Calculated properties

BeSiS3 (space group P42/mcm) (temperature: 300) was studied in Boltzmann equation in r²SCAN, where its Tr(κ_L)/3 at room temperature from DFT (r2SCAN) and the Boltzmann transport equation equals 18.12 W/m-K, its lowest directional κ_L at room temperature (r2SCAN) equals 17.1 W/m-K, its highest-to-lowest directional ratio of lattice thermal conductivity κ_l at room temperature obtained by solving the BTE with r2SCAN force constants equals 1.17, its mean relative spectral width of the phonon modes at room temperature from Boltzmann transport theory at the r²SCAN level equals 0.52 % and its fraction of the phonon thermal conductivity carried by interband tunneling at room temperature (r2SCAN BTE) equals 1.33 %.
BiVWO6 (space group Pna21) was studied in r²SCAN+U, where its bulk modulus B_0 equals 126 GPa.
The (010) surface of BaAg8 (space group Cmcm) was studied in r²SCAN, where its γ_surf equals 0.77 J/m^2.
Cs2MgCl4 (space group Pnma) was studied in r²SCAN, where its total magnetic moment per atom equals 0.00 μ_B/atom.
a (12-31)-oriented V3B7 surface (space group P6/m) was studied in r²SCAN, where its vacuum work function equals 4.79 eV.
Cs2ZnSnTe4 (space group C2/c) (temperature: 300) was studied in Boltzmann equation in r²SCAN+rVV10, where its r²SCAN+rVV10 κ_l,avg at room temperature equals 0.26 W/m-K, its r2SCAN BTE phonon thermal conductivity κ_ph in the direction of poorest heat conduction at room temperature equals 0.20 W/m-K, its highest-to-lowest directional ratio of lattice thermal conductivity κ_l at room temperature obtained by solving the BTE with r2SCAN force constants equals 1.48, its mean relative spectral width of the phonon modes at room temperature from Boltzmann transport theory at the r²SCAN level equals 7.26 % and its fraction of the phonon thermal conductivity carried by interband tunneling at room temperature (r2SCAN BTE) equals 47.67 %.
Ca2Lu3N4 (space group P-3m1) was studied in the Boltzmann equation for a metal (r²SCAN, scaled by Ziman's formula, with PBEsol's spin-orbit correction), where its electron-phonon resistivity at 77 K in the Ziman approximation equals 0.62 micro-ohm cm.
Within r²SCAN, BaNiP2 (space group Pmma) is found to have a r2SCAN high-frequency relative permittivity of 11.43.
ZnSc8Ti9N18 (space group C2/m) was studied in r²SCAN, where its average volume per atom equals 10.2 A^3/atom.
Sc3SiN2 (space group P63/mmc) was studied in r²SCAN, where its bulk modulus B_0 equals 153 GPa.
Within a fit to the RPA's screening (on r²SCAN's bands), NaBaBr3 (space group Pnma) is found to have an inverse screening radius of 1.20 Å⁻¹.
Within r²SCAN+U, W5MoO12 (space group P212121) is found to have a calculated band-gap energy of 1.20 eV.
Within PBEsol, Ge3Te2Cl6 (space group P-3) (wavelength: 555, thickness: 200) is found to have a smallest principal value of ħω_p of 0.00 eV, a second-largest principal plasma energy ħω_p as a fraction of the largest of 1, a reflectivity at 555 nm of 22 %, a plasmonic quality factor −ε_1/ε_2 at 555 nm of 0.00, a CIELAB L* of 52 and a CIELAB a* of -4.
MoSi2 (space group P6222) was studied in r²SCANh, where its total magnetic moment per atom equals 0.00 μ_B/atom.
Ti3CN2 (space group C2/m) was studied in r²SCAN, where its formation enthalpy equals -1.66 eV atom⁻¹.
Within isotropic Eliashberg theory in r²SCAN, Li2PdH3 (space group Immm) (spin-orbit: if heavy) is found to have an isotropic Migdal–Eliashberg critical temperature of 15.0 K.
Within r²SCAN, BaCdSiO4 (space group Ama2) is found to have a shear modulus of 31 GPa and a Young's modulus (Y) of 81 GPa.
Within r²SCANh, Pb4La4Ti7O24 (space group P1) is found to have a total magnetic moment per atom of 0.00 μ_B/atom.
Within strained cells' stresses (r²SCAN+rVV10), Sb2TeS2 (space group R3m) (temperature: 900, bands: hse06, carriers: holes, doping: 19) is found to have a P-wave modulus (AMSET input) of 64 GPa.
MgHg2S3 (space group Imm2) was studied in strained cells' stresses (r²SCAN+rVV10), where its P-wave modulus (AMSET input) equals 82 GPa.
Within ensemble Monte Carlo (on r²SCAN's valleys corrected by HSE06), Mg3HgS4 (space group P-4m2) (bands: hse06, direction: fastest, kelvin: 300, field: 100, length: 50) is found to have a maximum electron drift velocity of 1.58 10⁷ cm/s, an E-field to attain 90% of max. electron velocity of 120 kV/cm, a field E_peak of maximum electron drift velocity of 170 kV/cm, a drop in electron drift velocity from its peak to its value at twice the peak field of 23 %, an electron drift velocity under an applied field of 100 kV/cm of 1.31 10⁷ cm/s and an average electron energy at 100 kV/cm of 0.103 eV.
The (10-1) surface of Ca5Ge2N6 (space group C2/m) was studied in r²SCAN (remark: perhaps lowered by a distortion), where its γ_surf equals 1.02 J/m^2.
Within HSE06, PbBi4Mg2Ti3O15 (space group P1) is found to have a calculated smallest direct gap of 3.95 eV, a calculated E_gap with SO coupling of 3.19 eV, a crystal density of 7.13 g/cm3 and a formation energy ΔE_cp relative to the most competing phases of 18 meV/atom.
RbHg3Cd3GeAs3S12 (space group R3) was studied in r²SCAN+rVV10, where its formation enthalpy equals -0.46 eV atom⁻¹.
Cu3In2AlO6 (space group P63/mcm) (temperature: 300, grain: 50) was studied in r²SCAN+U, where its largest principal value of the r2SCAN+U BTE lattice thermal conductivity tensor at room temperature equals 20.01 W/m-K, its orientation-averaged κ_ph at room temperature with all elements monoisotopic (Boltzmann transport, r2SCAN with a Hubbard U correction) equals 18.49 W/m-K, its four-phonon scattering fraction for heat-carrying modes at room temperature from the Boltzmann transport equation with r2SCAN+U equals 16.1 %, its MFP above which phonons contribute half of κ_L at room temperature from the Boltzmann transport equation with r²SCAN+U equals 120.4 nm, its a-axis lattice thermal conductivity κ_lat at room temperature (r2SCAN+U, phonon BTE) equals 17.38 W/m-K and its κ_lat,b (300 K, BTE, r²SCAN+U) equals 17.38 W/m-K.
Within r²SCAN, YMg3Zr4 (space group P4mm) (remark: the magnetic order is undecided) is found to have a total magnetic moment per atom of 0.22 μ_B/atom.
Within r²SCAN, Cu6Zn6Al (space group Fmm2) is found to have a net transport spin polarization along the majority-spin direction of 0.00 %, a minimum directional plasma frequency of 5.34 eV, a max. eigenvalue of the ω_p tensor of 5.40 eV, a product of bulk resistivity and electron mean free path of 17.7 10⁻¹⁶ Ω m², a best-axis resistivity scaling figure of merit ρ_0 × λ of 17.5 10⁻¹⁶ Ω m² and a ρ × λ (worst-case axis) of 18.0 10⁻¹⁶ Ω m².
Within HSE06, NaNbO2 (space group R3m) (temperature: 300) is found to have a lattice part of the thermal conductivity parallel to c at room temperature (Boltzmann transport theory, HSE06 hybrid DFT) of 7.92 W/m-K.
Within HSE06, Bi3Mg2Sb3O14 (space group P1) is found to have a calculated band-gap energy of 3.87 eV.
Within r²SCANh, Zn2I5Cl (space group Pmma) is found to have a calculated smallest direct gap of 2.13 eV, a calculated E_gap with SO coupling of 2.03 eV, a crystal density of 4.20 g/cm3 and a formation energy ΔE_cp relative to the most competing phases of 15 meV/atom.
a (211)-oriented AgS surface (space group F-43m) was studied in r²SCAN, where its γ_surf equals 0.07 J/m^2.
Within r²SCAN+rVV10, the (101) surface of Gd2CoIrB4 (space group Pmn21) is found to have a γ_surf of 2.26 J/m^2.